{"formula": "Lu2Co3NiSi4 (lutetium cobalt nickel silicide)", "sg": "Ibam", "case": "Ibam ordering, 25% unlike pairs", "xc": "HISS", "remark": "doubtful: it includes the strain energy of another functional's geometry", "ΔE relative to the C222 configuration [meV/atom]": -19.45}
{"formula": "TaNb2Si6 (tantalum niobium silicide)", "sg": "P1", "xc": "vdW-DF-cx", "remark": "doubtful: it includes the strain energy of another functional's geometry", "ΔE relative to the C222 configuration [meV/atom]": 0.046}
{"formula": "Ta2Ni3PdAu2 intermetallic", "sg": "Ibam", "case": "Ibam ordering, 25% unlike pairs", "xc": "SevenNet-l3i5 (machine-learned potential)", "remark": "doubtful: it relaxed to a cell whose proportions differ from the given one's by over 8%", "ΔE relative to the C222 configuration [meV/atom]": -41.48}
{"formula": "Mn2Al3Ga3", "sg": "Cmm2", "xc": "HISS", "remark": "doubtful: it includes the strain energy of another functional's geometry", "ΔE relative to the C222 configuration [meV/atom]": 7.539}